adsorbate-free Cu(111) paired with hydroxylated monoclinic-phase ZrO$_{2}$($\bar{1}$11) bearing 4.5 bridging OH per square nanometre, initial uptake of tetrakis(dimethylamido)zirconium with no inhibitor, precursor at 10 Pa; transition-state theory on optB88-vdW//r²SCAN+rVV10 (no better than guessing on published processes) (remark: r2SCAN+rVV10 missed its lab check on sticking probabilities; first steps on ideal surfaces, not a film's selectivity; this approach missed its lab check on selectivity; uptake on Cu(111) may be too high; uptake on ZrO2 may be too high); log10 of the uptake rate on Cu(111) over that on ZrO2 (150 °C): 0.0; log10 of the uptake rate on Cu(111) over that on ZrO2 (250 °C): -0.1; log10 of the uptake rate on Cu(111) over that on ZrO2 (350 °C): -0.9